Calculated properties

Na₃Ag₃Sb₂ (R3̄m), gap: HSE06, wavelength: 589, thickness: 500 by PBE with independent particles and HSE06's gap, at 589 nm → refractive index at 589 nm 4.96, birefringence at 589 nm 1.353
NdW₆Si₂ (I4/mmm) by r2SCAN → volume 17.8 Å³ per atom
Cs₄(N₃)₃Br (Im3̄) by PBEsol → volume 23.5 Å³ per atom
Y6Th9P16 (R-3m) by r2SCAN → formation energy -1.73 eV per atom
TiFe₃ (Pm3̄m) by r2SCAN → density 7.09 g/cm³, energy above competing phases 163 meV/atom, cohesive energy 4.67 eV/atom, states at Fermi level 0.97 per eV per atom
Li6BeO4 (Cmcm) by r2SCAN → static permittivity behind the polarons 7.0, mean energy of the longitudinal polar phonons 98 meV
CsKPdC2 (P3m1) by HSE06 → calculated least direct gap 2.47 eV
Sc₂TcAg₂ (I4/mmm) by r2SCAN → magnetic moment 0.00 μB per atom